First-principles data

| formula | space group | theory | shear modulus μ [GPa] | tensile modulus [GPa] | lab value |
|---|---|---|---|---|---|
| 1T-TiTe2 | P-3m1 | r2SCAN+D4 | 19 | 46 | - |
| S4Tm3 | C2/m, No. 12 | DFT (r2SCAN) | 36 | 94 | - |
| Sb2Se3Sn2Te2 | P-3m1, No. 164 | DFT (r2SCAN) | 18 | 44 | - |
| Cu2Mg | P6_3/mmc, No. 194 | DFT (r2SCAN) | 40 | 106 | Cu2Mg (Fd-3m): shear modulus = 36 GPa (Voigt average from measured stiffnesses) |
| GeNi6Si | Fm-3m, No. 225 | DFT (r2SCAN) | 109 | 282 | - |
| B3BeMn | P2/m, No. 10 | DFT-PBEsol | 194 | 458 | - |
| Mg2HgZnTe4 | I-4 | r2SCAN+rVV10 | 15 | 41 | - |
| BaLaMoTcO6 | Pc | r2SCAN+U | 75 | 197 | - |
| BrClF4V2 | P2/m, No. 10 | r2SCAN+U+rVV10 | 18 | 46 | - |
| I8Sb2Sc8SeTe | P2/m, No. 10 | DFT (r2SCAN) | 11 | 27 | - |
| KPrS2 | R-3m, No. 166 | r2SCAN+rVV10 | 28 | 70 | - |
| Sc2TeSe2 | Immm | r2SCAN+rVV10 | 32 | 79 | - |
| Ag3PTe4 | Pmn2_1, No. 31 | r2SCAN+rVV10 | 12 | 33 | - |
| Cl6CsGeRb | F-43m, No. 216 | r2SCAN+rVV10 | 9 | 23 | - |
| B2Ru3Y | P6/mmm, No. 191 | DFT (r2SCAN) | 111 | 289 | - |
| FeW2O6 | P-1 | r2SCAN+U | 91 | 236 | - |
| MgHf3N4 | Pm-3m | DFT (r2SCAN) | 191 | 461 | - |
| HgS | C2/c | DFT (r2SCAN) | 11 | 27 | - |
| B4OSc2Ti | R-3m, No. 166 | DFT (r2SCAN) | 196 | 450 | - |
| Ag2BeO4Si | Pc, No. 7 | DFT (r2SCAN) | 44 | 118 | - |
| Sc3Se5Y2 | P3m1, No. 156 | DFT (r2SCAN) | 50 | 125 | - |
| GeNZr3 | Cmcm, No. 63 | DFT (r2SCAN) | 98 | 245 | - |
| HfHgO6SrZr | Pc, No. 7 | DFT (r2SCAN) | 76 | 194 | - |
| Ag3Au3Ge10P12 | R3m | r2SCAN+rVV10 | 43 | 110 | - |